Simulation summary

Calculations on GaSnO3 (space group P-31m) with PBEsol yield a K<sub>0</sub> of 101 GPa.